monoclinic ordered Sr3As0.5P1.5 (No. 8)
functional: PET-OMAD-S (machine-learned potential)
transverse elastic wave velocity in the polycrystal: 2.092 km/s
θ_D from elastic constants: 223.5 K

monoclinic Al3In2GaN2As4 (No. 8)
functional: PET-OMAD-S (machine-learned potential)
transverse elastic wave velocity in the polycrystal: 2.314 km/s
θ_D from elastic constants: 286.0 K

monoclinic Cd5HgS3Se3 (No. 8)
functional: Stillinger-Weber (force field)
transverse elastic wave velocity in the polycrystal: 2.394 km/s
θ_D from elastic constants: 266.4 K

orthorhombic Ti5VPd3 (No. 42)
functional: MACE-MPA-0 (machine-learned potential)
transverse elastic wave velocity in the polycrystal: 2.537 km/s
θ_D from elastic constants: 339.5 K

rhombohedral ordered Hf0.75Ti0.25S2 (No. 166)
functional: r²SCAN
transverse elastic wave velocity in the polycrystal: 2.550 km/s
θ_D from elastic constants: 299.1 K

hexagonal Ca3Ag3AsP2 (No. 174)
functional: LDA
transverse elastic wave velocity in the polycrystal: 2.958 km/s
θ_D from elastic constants: 366.0 K

PtAuAg2 (Pmm2)
functional: PBEsol
transverse elastic wave velocity in the polycrystal: 1.671 km/s
θ_D from elastic constants: 222.0 K

Zn4SiGeO8 (I-4)
functional: rigid-ion Morse (force field)
transverse elastic wave velocity in the polycrystal: 2.883 km/s
θ_D from elastic constants: 425.8 K

orthorhombic La2Y2PtCu3 (No. 25)
functional: HSE06
transverse elastic wave velocity in the polycrystal: 1.634 km/s
θ_D from elastic constants: 190.0 K

monoclinic Cd4ZnHgSe5Te (No. 8)
functional: Stillinger-Weber (force field)
transverse elastic wave velocity in the polycrystal: 2.112 km/s
θ_D from elastic constants: 231.3 K

cubic BaSrZrTaO6 (No. 216)
functional: SG4
transverse elastic wave velocity in the polycrystal: 3.511 km/s
θ_D from elastic constants: 485.9 K

orthorhombic Be3HgTe2S2 (No. 35)
functional: WC
transverse elastic wave velocity in the polycrystal: 2.376 km/s
θ_D from elastic constants: 287.6 K

Nb2Pd2SiGe (Pmn21)
functional: PET-OMat-S (machine-learned potential)
transverse elastic wave velocity in the polycrystal: 2.937 km/s
θ_D from elastic constants: 390.7 K

monoclinic Cd4Pt4SiGe3 (No. 6)
functional: PET-OMAD-S (machine-learned potential)
remark: doubtful: it relaxed to a cell whose proportions differ from the given one's by over 8%
transverse elastic wave velocity in the polycrystal: 1.531 km/s
θ_D from elastic constants: 199.7 K

monoclinic CdHgZn8Se6Te4 (No. 5)
functional: Stillinger-Weber (force field)
transverse elastic wave velocity in the polycrystal: 2.175 km/s
θ_D from elastic constants: 244.8 K

monoclinic CaMgLa4Se2S4 (No. 6)
functional: PET-OMat-S (machine-learned potential)
transverse elastic wave velocity in the polycrystal: 2.573 km/s
θ_D from elastic constants: 292.1 K

monoclinic Y2Se3 (No. 15)
functional: PBEsol
transverse elastic wave velocity in the polycrystal: 2.400 km/s
θ_D from elastic constants: 262.2 K

MoWGa4Sb2O16 (Immm)
functional: MACE-MPA-0 (machine-learned potential)
transverse elastic wave velocity in the polycrystal: 3.786 km/s
θ_D from elastic constants: 560.8 K

cubic Ba4S3O (No. 215)
functional: MACE-MPA-0 (machine-learned potential)
transverse elastic wave velocity in the polycrystal: 1.546 km/s
θ_D from elastic constants: 153.5 K

Au3Te6BrCl2 (P1)
functional: rVV10
transverse elastic wave velocity in the polycrystal: 1.227 km/s
θ_D from elastic constants: 132.4 K

NaLi3Ti4Ir4Sn4 (P-43m)
functional: MACE-MPA-0 (machine-learned potential)
transverse elastic wave velocity in the polycrystal: 2.375 km/s
θ_D from elastic constants: 315.4 K

rhombohedral NaSr3PbB3N6 (No. 166)
functional: HSE06
transverse elastic wave velocity in the polycrystal: 3.005 km/s
θ_D from elastic constants: 400.6 K

triclinic NaCaNi4In4 (No. 2)
functional: r²SCAN
transverse elastic wave velocity in the polycrystal: 2.006 km/s
θ_D from elastic constants: 247.2 K

Sc8Ir2CuAu3In2 (Pm)
functional: SevenNet-l3i5 (machine-learned potential)
transverse elastic wave velocity in the polycrystal: 1.473 km/s
θ_D from elastic constants: 183.9 K

ScMnPb (P4/nmm)
functional: PBEsol
transverse elastic wave velocity in the polycrystal: 2.023 km/s
θ_D from elastic constants: 249.8 K

orthorhombic Ir6Zn3Al2Ga (No. 65)
functional: SevenNet-0 (machine-learned potential)
transverse elastic wave velocity in the polycrystal: 1.563 km/s
θ_D from elastic constants: 218.6 K

monoclinic Mg2Pd5Ag3Au2 (No. 8)
functional: SevenNet-l3i5 (machine-learned potential)
transverse elastic wave velocity in the polycrystal: 1.803 km/s
θ_D from elastic constants: 236.5 K

hexagonal GdNiAl (No. 189)
functional: r²SCAN
transverse elastic wave velocity in the polycrystal: 2.246 km/s
θ_D from elastic constants: 284.2 K

monoclinic Ca2ZrSnS6 (No. 14)
functional: PBEsol
transverse elastic wave velocity in the polycrystal: 2.966 km/s
θ_D from elastic constants: 353.6 K

monoclinic LaY4GaSe4 (No. 8)
functional: PET-OMAD-S (machine-learned potential)
transverse elastic wave velocity in the polycrystal: 2.373 km/s
θ_D from elastic constants: 271.9 K

Nd2Al2SiGe3 (P3m1)
functional: MACE-MPA-0 (machine-learned potential)
transverse elastic wave velocity in the polycrystal: 2.067 km/s
θ_D from elastic constants: 247.1 K

orthorhombic CaMnOS (No. 36)
functional: PBEsol
remark: not the ground state
transverse elastic wave velocity in the polycrystal: 3.025 km/s
θ_D from elastic constants: 386.4 K